Calculated properties

r2SCAN and HSE06 predicts that orthorhombic calcium iron nitride Ca₃Fe₂N₄ [Imm2] has a highest infrared-active longitudinal optical mode frequency of 870 cm⁻¹.
r2SCAN predicts that huntite-type ytterbium aluminum borate (at 600 K) has an a-axis lattice thermal conductivity of 3.6 W m-1 K-1, a κ_lat (b axis) of 3.6 W m-1 K-1 and a lattice thermal conductivity along the c axis of 3.9 W m-1 K-1.
r2SCAN+rVV10 gives orthorhombic neodymium(III) telluride [Pnma] a F_vib(50 K) of 18 meV per atom, a F_vib(100 K) of 11 meV per atom, a F_vib(200 K) of -18 meV per atom, a F_vib(298 K) of -59 meV per atom, a F_vib(600 K) of -229 meV per atom and a F_vib(1000 K) of -513 meV per atom.
r2SCAN+rVV10 gives InAlS3 [Cmc21] (at 300 K) a wavenumber below which modes carry 50% of the heat in a polycrystal with 100 nm grains of 72 cm⁻¹ and a wavenumber below which modes carry 90% of the heat in a polycrystal with 100 nm grains of 159 cm⁻¹.
r2SCAN + spin-orbit coupling predicts that holes in antiperovskite Ba₃OSn [Pm-3m] (remark: The undoped crystal's own electrons and holes change the coefficient by 10 μV/K or more up to 10¹⁹ per cm³ at 300 K, up to 10²⁰ at 600 K and up to 10²⁰ at 900 K, and the second set's often at heavier doping and lower temperature too. Those values hang on the overlap, and on giving electrons and holes the same relaxation time. r2SCAN can close a real gap. HSE06 gives these bands a gap of 0.04 eV) has a thermoelectric power at 600 K and a carrier density of 1e+18 cm⁻³ of 35 μV/K, a thermoelectric power at 600 K and a carrier density of 1e+19 cm⁻³ of 54 μV/K, a thermoelectric power at 600 K and a carrier density of 1e+20 cm⁻³ of 104 μV/K and a thermoelectric power at 600 K and a carrier density of 1e+21 cm⁻³ of 76 μV/K.
HSE06 predicts that tetragonal dysprosium iridium silicide DyIrSi₃ [I4mm] has an intrinsic carrier concentration ni at room temperature of 3.5e+21 cm⁻³, an intrinsic carrier concentration ni at T = 600 K of 3.5e+21 cm⁻³ and an intrinsic carrier concentration ni at T = 900 K of 3.5e+21 cm⁻³.
HSE06 + spin-orbit coupling predicts that In4GeS3 [I4/mmm] has an intrinsic conductivity per unit relaxation time (σ/τ) at room temperature of 550 ×10¹⁸ per Ω m s, an intrinsic conductivity per unit relaxation time (σ/τ) at T = 600 K of 540 ×10¹⁸ per Ω m s and an intrinsic conductivity per unit relaxation time (σ/τ) at T = 900 K of 540 ×10¹⁸ per Ω m s.
r2SCAN gives hexagonal yttrium ruthenium silicide YRu₃Si₂ [P6/mmm] a linear strain along a (%) per 1% increase in volume of 0.40 and a Δc/c (%) per 1% ΔV/V of 0.20.